Q: What does DFT (PBEsol) give for Re3As2S3 [P-62m, No. 189]?
A: The volume is 15.8 Å³/atom.

When Na3Sb (P63/mmc) is measured, the formation enthalpy is -219.5 kJ/mol, or -0.5687 eV/atom (298 K).
Task: estimate the rVV10 result for Na3As-type Na3Sb (remark: doubtful: it includes the strain energy of another functional's geometry).
Answer: formation energy -0.46 eV/atom

Task: estimate the PBE+D3(BJ) result for AuI [P4_2/ncm, No. 138] ((001) in-plane biaxial strain of +3%).
Answer: lowest optical phonon at the zone centre (negative if imaginary) 20.50 cm⁻¹, mean electronic relative permittivity 6.967 and long-wavelength refractive index (mean over directions) 2.639

Q: What does DFT (PBEsol) give for ordered AlP0.875As0.125 [Cm, No. 8] (at the lattice parameters of Ga8P7As)?
A: The hole mass (harmonic mean over directions) is 0.236 m_e.

Task: estimate the DFT (PBEsol) result for TiHfPbCaO6 [Pm, No. 6] (at a pressure of 12 GPa) (remark: doubtful: the cells may differ in a second way, such as a distortion that only some of them made, so their differences needn't come from the stated change).
Answer: volume 11.9 Å³/atom

Q: What does DFT (PBE) give for a 2D slab of Sb2S3 (both in-plane lattice constants changed by +1%)?
A: The electron affinity is 4.82 eV.

Task: estimate the DFT (PBE) result for PbSi2Ge3 [I-4m2, No. 119] (Imm2 ordered phase).
Answer: lattice constant a 4.118 Å, lattice constant c 17.93 Å, density 5.259 g/cm³ and mean distance to the nearest neighbour 2.504 Å

Q: What does MACE-MPA-0 (machine-learned potential) give for ordered Co2Si0.75Ge0.25 [Pm, No. 6] ((001) in-plane biaxial strain of +1.5%)?
A: The volume is 11.0 Å³/atom.

Task: estimate the DFT (r2SCAN) result for FePdLi2F7 [Imma, No. 74].
Answer: largest spin moment on one atom 4.260 μB

Q: What does PW91 give for AlGa2N3 [P6_3mc, No. 186] (remark: doubtful: it includes the strain energy of another functional's geometry)?
A: The formation energy is -0.82 eV/atom.

Q: What does DFT-LDA give for Zr2SeTe3 [P3m1] (+1% biaxial strain in the (0001) plane)?
A: The volume is 27.4 Å³/atom.

Q: What does DFT (PBE) give for CsPbBr2I [Amm2]?
A: The electron effective mass is 0.31 m_e.

Q: What does DFT (PBEsol) give for Sc6YN7 [R-3m, No. 166] ((0001) in-plane biaxial strain of -0.5%)?
A: The density of states within about 0.4 eV of the Fermi level is 0.044 states/eV per atom, the energy relative to the unstrained cell is 0.936 meV/atom and the mean in-plane stress, positive in tension is -2.376 GPa.

Task: estimate the DFT (PBEsol) result for ordered Ga0.125Sc0.875N [Pmm2, No. 25].
Answer: volume 13.9 Å³/atom

In experiments on CdSe (P63mc), the formation enthalpy is -144.8 kJ/mol, or -0.7504 eV/atom (hexagonal, 298 K).
Q: What does PBE+D4 give for wurtzite CdSe [P6_3mc, No. 186] (remark: doubtful: it includes the strain energy of another functional's geometry)?
A: The formation energy is -0.55 eV/atom.

Experimentally, BAs (cubic, F-43m) has a shear modulus of 128 GPa and a Young's modulus of 388 GPa (single crystal).
Task: estimate the GFN1-xTB (tight binding) result for BAs [P63/mmc].
Answer: shear modulus (Hill average) 40.20 GPa, Young's modulus (Hill average) 102.3 GPa, elastic constant C11 402.2 GPa, elastic constant C12 156.6 GPa, elastic constant C13 0.21 GPa and elastic constant C33 24.68 GPa